First-principles data

formula, case, functional, remark, "log10 of the rate constant of crossing the barrier in s⁻¹ (from the adsorbed state, 800 °C)", "log10 of the rate constant of crossing the barrier in s⁻¹ (from the adsorbed state, 1000 °C)"
clean Si(001)-2x1, "reaction SiH2Cl2(g) → SiH2Cl* + Cl* (dissociative adsorption; the two halves go to the two atoms of one dimer) at whichever two nearby dimer atoms give the lowest path (bare Si and bare Si), 2.36 nm² simulation cell", transition-state theory on r²SCAN+rVV10, this method missed its lab check on barriers, 11.7, 11.7